DFT results

compound & space group & case & theory & remark & surface energy per unit area [J/m^2] \\
\hline
Zr$_2$Rh$_2$Ag & P4/mbm, tetragonal & (100) facet, 3.7 Å film & r2SCAN+SOC & - & 1.9 \\
TaNb$_2$Si$_2$ & P4/mbm, tetragonal & (100) facet, 13.4 Å film & rev-vdW-DF2 & doubtful: it includes the strain energy of another functional's geometry & 2.7 \\